Computed values

## AuCoIn in P6₃/mmc, #194
SevenNet-l3i5 (machine-learned potential) results
lowest optical phonon frequency at Γ (imaginary shown as negative): -55.28 cm⁻¹

## MnFe₂Ni₉ in Cmmm, #65
PET-OMat-S (machine-learned potential) results
lowest optical phonon frequency at Γ (imaginary shown as negative): 106.0 cm⁻¹

## ScZnAlO₄ in R3m, #160
PBEsol results
lowest optical phonon frequency at Γ (imaginary shown as negative): 107.0 cm⁻¹

## sodium bismuth disulfide in R3̄m, #166
PBEsol results
lowest optical phonon frequency at Γ (imaginary shown as negative): 92.12 cm⁻¹
⟨ε∞⟩: 8.628

## 1T-HfSe2 in P-3m1, +0.8% uniaxial strain along [11-20]
PBE+D3(BJ) results
lowest optical phonon frequency at Γ (imaginary shown as negative): 97.10 cm⁻¹
⟨ε∞⟩: 12.47
experiment: unstrained HfSe2 (P-3m1): electronic permittivity 8.05 (in the basal plane, infrared reflectivity)

## germanium(II) selenide, two-dimensional structure, -2% biaxial strain in its plane
PET-OMat-S (machine-learned potential) results
remark: doubtful: it relaxed to a cell whose proportions differ from the given one's by over 8%
lowest optical phonon frequency at Γ (imaginary shown as negative): 70.33 cm⁻¹

## LaBiAl₂O₆ in P4/mmm, #123
SevenNet-0 (machine-learned potential) results
lowest optical phonon frequency at Γ (imaginary shown as negative): -137.8 cm⁻¹

## La₂RuScO₆ in P4/mmm, #123
PET-OMat-S (machine-learned potential) results
lowest optical phonon frequency at Γ (imaginary shown as negative): -131.6 cm⁻¹

## cesium dichloroiodate in R3̄m, #166
MACE-MPA-0 (machine-learned potential) results
lowest optical phonon frequency at Γ (imaginary shown as negative): 31.77 cm⁻¹

## tin(IV) oxide in P4₂/nmc, #137
PET-OMat-S (machine-learned potential) results
lowest optical phonon frequency at Γ (imaginary shown as negative): 49.11 cm⁻¹

## Nb2Se5 in I4/mmm
PBE results
lowest optical phonon frequency at Γ (imaginary shown as negative): -32.87 cm⁻¹

## RhCu₃ in Cmmm, #65, +0.75% biaxial strain in the (001) plane
PET-OMAD-S (machine-learned potential) results
lowest optical phonon frequency at Γ (imaginary shown as negative): 85.44 cm⁻¹

## ordered PbS₀.₅Se₀.₅ in P4/mmm, #123
SevenNet-0 (machine-learned potential) results
lowest optical phonon frequency at Γ (imaginary shown as negative): -45.49 cm⁻¹

## ordered InP₀.₅Sb₀.₅ in P3m1, #156, on the lattice of In2PAs
MACE-MPA-0 (machine-learned potential) results
lowest optical phonon frequency at Γ (imaginary shown as negative): 36.13 cm⁻¹

## CuPt-ordered In₀.₅Ga₀.₅P, +1% biaxial strain in the (0001) plane
LDA results
lowest optical phonon frequency at Γ (imaginary shown as negative): 63.33 cm⁻¹

## lanthanum sulfofluoride in P4/nmm, #129
PBEsol results
lowest optical phonon frequency at Γ (imaginary shown as negative): 90.04 cm⁻¹

## NbGeSiO₆ in P2, #3
PBEsol results
lowest optical phonon frequency at Γ (imaginary shown as negative): -64.28 cm⁻¹

## ε-iron monosilicide
SevenNet-l3i5 (machine-learned potential) results
lowest optical phonon frequency at Γ (imaginary shown as negative): 139.0 cm⁻¹

## Sr₂TiMnO₆ in P4/mmm, #123
PET-OMat-S (machine-learned potential) results
remark: not the ground state
lowest optical phonon frequency at Γ (imaginary shown as negative): -37.26 cm⁻¹

## 2H-carborundum, -0.75% biaxial strain in the (0001) plane
LDA results
lowest optical phonon frequency at Γ (imaginary shown as negative): 260.1 cm⁻¹

## Ti2NBr in P-6m2, +2% biaxial strain in the (0001) plane
PBEsol results
lowest optical phonon frequency at Γ (imaginary shown as negative): 160.1 cm⁻¹

## Sr₃MgFe₂O₆ in P4/mmm, #123
PET-OMat-S (machine-learned potential) results
lowest optical phonon frequency at Γ (imaginary shown as negative): -40.72 cm⁻¹

## MgCd2Zn3O6 in C222
PBE results
lowest optical phonon frequency at Γ (imaginary shown as negative): 77.57 cm⁻¹

## Al₃NPAs in Imm2, #44
PET-MAD-S 1.6 (machine-learned potential) results
lowest optical phonon frequency at Γ (imaginary shown as negative): 116.4 cm⁻¹